Simulation summary

1. tetragonal Fe3Pt2Ni(110) slab (P4/mmm), 5.6 Å film: PET-OMat-S (machine-learned potential) specific surface energy 2.21 J/m2
2. tetragonal ZrTiAg(100) slab (I4mm), 9.3 Å film: EAM (force field) specific surface energy 1.46 J/m2
3. tetragonal Ti3Ni5(110) slab (P4/mmm), 10.8 Å film: r2SCAN+rVV10 specific surface energy 2.27 J/m2
4. tetragonal SrCa2Zn2(100) slab (I4/mmm), 7.4 Å film: HSE06 hybrid DFT (remark: doubtful: it includes the strain energy of another functional's geometry) specific surface energy 0.46 J/m2
5. tetragonal Sc2ZnAl2(100) slab (P4/mbm), 6.5 Å film: PET-OMat-S (machine-learned potential) specific surface energy 1.34 J/m2
6. hexagonal V4GeSiN2(11-20) slab (P-6m2), 5.9 Å film: PET-OMat-S (machine-learned potential) specific surface energy 1.92 J/m2
7. orthorhombic La2PdCu(010) slab (Amm2), 7.9 Å film: vdW-DF-cx (remark: doubtful: it includes the strain energy of another functional's geometry) specific surface energy 1.31 J/m2
8. Nb4InC2Bi (P-6m2), (11-20) surface, 6.5 Å film: HSE06 hybrid DFT (remark: doubtful: it includes the strain energy of another functional's geometry) specific surface energy 1.93 J/m2
9. Sr6Rh2Ag (P-31m), (11-20) surface, 3.7 Å film: HSE06 hybrid DFT (remark: doubtful: it includes the strain energy of another functional's geometry) specific surface energy 0.57 J/m2
10. orthorhombic Ta4Ga2C(100) slab (Pbam), 3.6 Å film: GGA-PBEsol specific surface energy 2.56 J/m2
11. MgPd3P (P21/m), (010) surface, 7.8 Å film: HSE06 hybrid DFT (remark: doubtful: it includes the strain energy of another functional's geometry) specific surface energy 1.07 J/m2
12. tetragonal NiAu(001) slab (P4/nmm), 6.9 Å film: HSE06 hybrid DFT (remark: doubtful: it includes the strain energy of another functional's geometry) specific surface energy 0.84 J/m2
13. rhombohedral Zr3TaC2N2(11-20) slab (R-3m), 6.4 Å film: HSE06 hybrid DFT (remark: doubtful: it includes the strain energy of another functional's geometry) specific surface energy 3.25 J/m2
14. orthorhombic Cd3Hg2S5(010) slab (Imm2), 10.3 Å film: PET-OMat-S (machine-learned potential) specific surface energy 0.19 J/m2
15. rhombohedral TlO3Cl(11-20) slab (R3m), 8.9 Å film: DFT-LDA specific surface energy 0.34 J/m2
16. SrCa2Te3 (Immm), (010) surface, 12.8 Å film: HSE06 hybrid DFT specific surface energy 0.29 J/m2
17. PdNiZnIn (F-43m), (110) surface, 8.7 Å film: MACE-MPA-0 (machine-learned potential) specific surface energy 0.91 J/m2
18. monoclinic SrCuInS3(001) slab (P21/m), 8.1 Å film: r2SCAN+D3(BJ)-ATM specific surface energy 0.56 J/m2
19. monoclinic InBNP(010) slab (Cm), 6.0 Å film: r2SCAN meta-GGA (remark: doubtful: the cells may differ in a second way, such as a distortion that only some of them made, so their differences needn't come from the stated change) specific surface energy -0.07 J/m2
20. Mg2Y3Au3In (Amm2), (010) surface, 19.5 Å film: PET-OMat-S (machine-learned potential) specific surface energy 1.14 J/m2
21. rhombohedral Ca4N2BrI(11-20) slab (R-3m), 7.4 Å film: rev-vdW-DF2 (remark: doubtful: it includes the strain energy of another functional's geometry) specific surface energy 0.84 J/m2
22. cubic SrMoF6(001) slab (Fm-3m), 13.0 Å film: GGA-PBEsol specific surface energy 0.23 J/m2
23. LaRuSn3 (I4mm), (100) surface, 7.1 Å film: PET-OMat-S (machine-learned potential) specific surface energy 0.83 J/m2
24. hexagonal Sc2AsTe(11-20) slab (P63/mmc), 9.8 Å film: DFT-LDA (remark: doubtful: it includes the strain energy of another functional's geometry) specific surface energy 1.23 J/m2
25. Ti2TaCu6 (P6/mmm), (11-20) surface, 10.9 Å film: DFT-LDA (remark: doubtful: it includes the strain energy of another functional's geometry) specific surface energy 3.00 J/m2
26. orthorhombic La2NiS(001) slab (Cmcm), 8.2 Å film: HSE06 hybrid DFT (remark: doubtful: it includes the strain energy of another functional's geometry) specific surface energy 0.99 J/m2
27. tetragonal NbW8(100) slab (I4/mmm), 19.0 Å film: HSE06 hybrid DFT (remark: doubtful: it includes the strain energy of another functional's geometry) specific surface energy 4.59 J/m2
28. tetragonal Ca2RhN2(001) slab (I4/mmm), 12.2 Å film: optB88-vdW specific surface energy 1.04 J/m2
29. tetragonal TaCuZn2(110) slab (P4mm), 5.9 Å film: PET-OMat-S (machine-learned potential) specific surface energy 1.61 J/m2
30. HfZr4C5 (I4/mmm), (110) surface, 4.7 Å film: r2SCAN+SOC (remark: doubtful: it includes the strain energy of another functional's geometry) specific surface energy 1.79 J/m2
31. RuB (I41md), (110) surface, 5.0 Å film: optPBE-vdW (remark: doubtful: it includes the strain energy of another functional's geometry) specific surface energy 3.13 J/m2
32. tetragonal BaNiSnGe2(100) slab (I4mm), 4.6 Å film: SevenNet-0 (machine-learned potential) specific surface energy 0.42 J/m2